Calculated properties

## P21/m PbTi3O7(001) on Fm-3m CeO2(111)
r²SCAN+rVV10 with HSE06 band edges results
valence offset (film less substrate): 1.22 eV
conduction offset (film less substrate): 1.03 eV

## LiOH (001)/Sr2Ge (100) interface
r²SCAN+rVV10 with HSE06 band edges results
valence offset (film less substrate): -5.34 eV
conduction offset (film less substrate): 0.0595 eV

## Bi2Al4O9 (010)/BP (110) interface
r²SCAN+rVV10 with HSE06 band edges results
valence offset (film less substrate): -1.61 eV
conduction offset (film less substrate): 0.296 eV

## LuNiSb (110)/PbSe (110) interface
r²SCAN+rVV10 with HSE06 band edges results
valence offset (film less substrate): 0.957 eV
conduction offset (film less substrate): 0.990 eV

## ScN (100)/MgBr2 (0001) interface
r²SCAN+rVV10 with HSE06 band edges results
valence offset (film less substrate): 3.99 eV
conduction offset (film less substrate): -0.548 eV

## LaYO3 (110)/MoSe2 (0001) interface
r²SCAN+rVV10 with HSE06 band edges results
valence offset (film less substrate): -0.654 eV
conduction offset (film less substrate): 4.30 eV

## LaN (100)/SrTiO3 (100) interface, fit 3
r²SCAN+rVV10 with HSE06 band edges results
valence offset (film less substrate): 1.35 eV
conduction offset (film less substrate): -1.34 eV

## Sr3BiN (100)/Si (100) interface, fit 2
r²SCAN+rVV10 with HSE06 band edges results
valence offset (film less substrate): 0.212 eV
conduction offset (film less substrate): -0.179 eV

## CaCl2 (010)/hexagonal MoTe2 (0001) interface
r²SCAN+rVV10 with HSE06 band edges results
valence offset (film less substrate): -3.20 eV
conduction offset (film less substrate): 2.63 eV

## Pmn21 Cu2CdSiSe4(010) on I4/mmm Ca4P2O(101)
r²SCAN+rVV10 with HSE06 band edges results
valence offset (film less substrate): -0.418 eV
conduction offset (film less substrate): -0.880 eV

## FeP2 (101)/GaAs (100) interface
r²SCAN+rVV10 with HSE06 band edges results
valence offset (film less substrate): -0.407 eV
conduction offset (film less substrate): -0.0988 eV

## hexagonal BN (0001)/MnO2 (101) interface
r²SCAN+rVV10 with HSE06 band edges results
valence offset (film less substrate): 0.544 eV
conduction offset (film less substrate): 4.29 eV

## CrN (100)/TiO2 (100) (P4_2/mnm) interface
r²SCAN+rVV10 with HSE06 band edges results
valence offset (film less substrate): 2.00 eV
conduction offset (film less substrate): 0.246 eV

## SeO2 (100)/MgTiO3 (01-12) interface
r²SCAN+rVV10 with HSE06 band edges results
valence offset (film less substrate): -0.00547 eV
conduction offset (film less substrate): -0.255 eV

## Bi2Se3 (0001)/AlNbO4 (001) interface
r²SCAN+rVV10 with HSE06 band edges results
valence offset (film less substrate): 2.46 eV
conduction offset (film less substrate): -2.43 eV

## Pm-3m CsHgF3(100) on R-3m BaSiF6(11-20)
r²SCAN+rVV10 with HSE06 band edges results
valence offset (film less substrate): 2.94 eV
conduction offset (film less substrate): -5.04 eV